Calculated properties

formula, space group, system, functional, remark, result
AlN, "P63mc, #186", "periodically ordered alloy containing 1 Sn_Al per 8 Al lattice sites, WZ structure, P3m1 Al7SnN8 cell, charge state q = 0, (10-10)[-12-10] shear loading, other σ_ij = 0", r2SCAN, "run without spin, though a magnetic state lies lower at the highest stress", true (Cauchy) shear stress when sheared by 17.5% 15.4 GPa; true (Cauchy) shear stress when sheared by 21% 17.1 GPa; true (Cauchy) shear stress when sheared by 24.5% 17.9 GPa; true (Cauchy) shear stress when sheared by 26.2% 17.9 GPa; true (Cauchy) shear stress when sheared by 28% 16.9 GPa
Si, "Fd-3m, #227", "periodically ordered alloy containing 1 As_Si per 16 Si lattice sites, charge-neutral Si15As cell with F-43m symmetry, sheared on the (111) plane in the [11-2] direction, remaining stresses relaxed to zero", PBEsol, -, true (Cauchy) shear stress when sheared by 1.4% 0.50 GPa; true (Cauchy) shear stress when sheared by 3.5% 1.15 GPa; true (Cauchy) shear stress when sheared by 7% 1.98 GPa; true (Cauchy) shear stress when sheared by 10.5% 2.74 GPa; true (Cauchy) shear stress when sheared by 14% 3.68 GPa; true (Cauchy) shear stress when sheared by 17.5% 4.59 GPa
GaAs, F-43m, "in shear on (111) along [11-2], other stresses relaxed", RPBE, -, true (Cauchy) shear stress when sheared by 21% 4.64 GPa; true (Cauchy) shear stress when sheared by 24.5% 4.98 GPa; true (Cauchy) shear stress when sheared by 28% 5.20 GPa; true (Cauchy) shear stress when sheared by 31.5% 5.26 GPa; true (Cauchy) shear stress when sheared by 35% 5.23 GPa; true (Cauchy) shear stress when sheared by 38.5% 5.16 GPa